Simulation summary

## AlB2-type TaB2 (P6/mmm)
HISS+SOC results
density of states within about 0.4 eV of the Fermi level: 0.276 states/eV per atom

## tetragonal ordered Cd₀.₅Zn₀.₅Sc (P4/mmm, #123)
DFT (r2SCAN) results
density of states within about 0.4 eV of the Fermi level: 0.750 states/eV per atom
highest zone-centre vibration of the computed cell: 226.8 cm⁻¹

## tetragonal MoCo₈ (I4/mmm, #139)
DFT (r2SCAN) results
energy of formation: 0.1 eV per atom

## cubic TaOs₃ (Pm-3m, #221)
vdW-DF3-opt2 results
volume: 15 Å³ per atom

## cubic CaZnAl₄ (F-43m, #216)
DFT (PBEsol) results
lowest optical phonon at the zone centre (negative if imaginary): 30.22 cm⁻¹

## Cs2SrCdCl6 (Fm-3m)
DFT (PBEsol) results
lowest optical phonon at the zone centre (negative if imaginary): -35.10 cm⁻¹
mean electronic relative permittivity: 2.970
long-wavelength refractive index (mean over directions): 1.723
birefringence (extraordinary less ordinary index): 0.000

## rhombohedral CuAl₄ (R-3m, #166)
DFT (r2SCAN) results
density: 3.815 g/cm³
mean distance to the nearest neighbour: 2.669 Å
lattice constant a: 2.799 Å
lattice constant c: 33.00 Å
mean distance from the Cu site to its 6 nearest neighbours: 2.582 Å

## orthorhombic CoPt₃O₆ (Cmmm, #65), under 8 GPa
DFT (r2SCAN) results
remark: not the ground state
lowest optical phonon at the zone centre (negative if imaginary): 121.5 cm⁻¹

## Ag2PbSTe2 (Cmc21), on the lattice of Ag2GeSTe2
DFT (LDA) results
density of states within about 0.4 eV of the Fermi level: 0.499 states/eV per atom

## cubic Hf₂MnRu (Fm-3m, #225)
revTPSS results
volume: 16 Å³ per atom

## trigonal MgIn₂SnO₆ (P-3m1, #164)
r2SCAN+D3(BJ) results
remark: doubtful
hole mass (harmonic mean over directions): 0.904 m_e

## tetragonal HfPtPdAu (I-4m2, #119)
BEEF-vdW results
bulk modulus: 174 GPa

## trigonal WTaAl₁₀ (P312, #149)
r2SCAN+rVV10 results
energy of formation: -0.2 eV per atom

## cubic TiRuAl₂ (F-43m, #216)
DFT (r2SCAN) results
volume: 14 Å³ per atom

## tetragonal PtCu₂Ga (P4/mmm, #123)
MACE-MPA-0 (machine-learned potential) results
bulk modulus: 162 GPa

## rhombohedral LuOsH₆ (R-3m, #166)
MACE-MPA-0 (machine-learned potential) results
volume: 8 Å³ per atom